crystal & symmetry & case & method & result \\
\hline
rhombohedral Hg₄SnSe₂Te₃ & R3m, no. 160 & - & PBEsol & theoretical density 9.325 g/cm³; average nearest-neighbor distance 2.920 angstrom; cell length a 4.177 angstrom; lattice constant c 51.70 angstrom; avg. NN distance at the Hg site (6 neighbors) 2.950 angstrom \\
orthorhombic ordered YAs₀.₂₅P₀.₅Sb₀.₂₅ & Imma, no. 74 & Imma-ordered, unlike-pair fraction 62% & PBEsol & formation energy -1.46 eV atom⁻¹ \\